Computed values

Calculations on orthorhombic YAsTe (Pnma) with r²SCAN yield an effective hole mass mh* along the direction of smallest mass of 0.24 m_0, a mh* along the heaviest direction of 0.83 m_0, a density of states effective mass of holes mdh of 1.54 m_0, a separation ΔE between the top valence band and the next lower band at the hole band edge of 0.69 eV, a minimum energy spacing between the highest and second-highest valence bands near the band edge of 0.00 eV and an energy separation between the VBM and the opposite-spin valence band edge of 0.00 eV.